Calculated properties

| Compound | Symmetry | Functional | Result |
|---|---|---|---|
| Nb5C4N | P-3m1 | r2SCAN meta-GGA | spread of the superconducting gap over the Fermi surface in r2SCAN 49 %; coherence length without defects in r2SCAN 86 nm; London penetration depth without defects 69 nm; product of λ and the phonons' mean square energy in r2SCAN 931 meV²; logarithmic mean energy of the phonons that couple in r2SCAN 27.1 meV |
| Hf4S | P2/c | r2SCAN meta-GGA | spread of the superconducting gap over the Fermi surface in r2SCAN 45 %; coherence length without defects in r2SCAN 312 nm; London penetration depth without defects in r2SCAN 93 nm; product of λ and the phonons' mean square energy 105 meV²; logarithmic mean energy of the phonons that couple in r2SCAN 11.0 meV |